Calculated properties

| Crystal | Symmetry | Method | DOS effective mass of electrons m_de [m0] | Lightest principal electron mass [m0] | Electron effective mass in the heaviest direction [m0] | Splitting between the lowest and next conduction bands at the conduction band minimum [eV] | m*_DOS,h [m0] | Effective hole mass m_h* along the direction of smallest mass [m0] |
|---|---|---|---|---|---|---|---|---|
| CdSiN2 | No. 122 | r2SCAN meta-GGA | 0.32 | 0.33 | 0.34 | 1.47 | 2.83 | 1.06 |